Simulation summary

Compound & Space group & System & Functional & Remark & Result \\
\hline
(10-11) Nb$_2$V$_3$Mo$_2$ surface & R-3m & 7.5 Å thick & PBEsol & - & density of states within about 0.2 eV of the Fermi energy 1.096 states/eV per atom \\
CaAuGa & - & (100) surface slab, thickness: approx. 8 Å, indexing: ordered cell, substitution: Sr for outermost Ca & PBEsol & - & density of states within about 0.2 eV of the Fermi energy 0.626 states/eV per atom \\
NbFe2In & Fm-3m & (110) surface, 8.6 Å film & LDA & - & density of states within about 0.2 eV of the Fermi energy 1.027 states/eV per atom; near-E$_F$ spin polarization -40.36 %; largest local magnetic moment (spin contribution) 1.859 μ_B \\
FrAgF5 & C2/m & (100) surface, 4.4 Å film & HISS & - & density of states within about 0.2 eV of the Fermi energy 0.059 states/eV per atom \\
Fe2ErSi2 & I4/mmm & - & HSE06 & - & density of states within about 0.2 eV of the Fermi energy 0.216 states/eV per atom; near-E$_F$ spin polarization -0.24 %; largest local magnetic moment (spin contribution) 2.986 μ_B \\
(110) RuFeIr$_4$ surface & Pmmm & 4.4 Å thick & PBEsol & - & density of states within about 0.2 eV of the Fermi energy 1.399 states/eV per atom; near-E$_F$ spin polarization -0.22 %; largest local magnetic moment (spin contribution) 2.719 μ_B \\
NbIr$_3$ & P6$_3$/mmc & - & r²SCAN & - & density of states within about 0.2 eV of the Fermi energy 0.355 states/eV per atom \\
(010) BaMg$_5$Pt$_2$ surface & Immm & 8.2 Å thick & PBEsol & doubtful & density of states within about 0.2 eV of the Fermi energy 0.487 states/eV per atom \\
(0001) Hf$_6$In$_2$N surface & P-3m1 & 15.3 Å thick & vdW-DF3-opt2 & - & density of states within about 0.2 eV of the Fermi energy 1.190 states/eV per atom \\
(110) ScNbRuRh surface & F-43m & 11.2 Å thick & r²SCAN & - & density of states within about 0.2 eV of the Fermi energy 0.638 states/eV per atom \\
(10-10) YPtSn surface & P-62m & 6.4 Å thick & LDA & doubtful & density of states within about 0.2 eV of the Fermi energy 0.719 states/eV per atom \\
(101) CaLaCo$_4$Ge$_4$ surface & P4/mmm & 3.7 Å thick & r²SCAN+rVV10 & doubtful & density of states within about 0.2 eV of the Fermi energy 0.499 states/eV per atom \\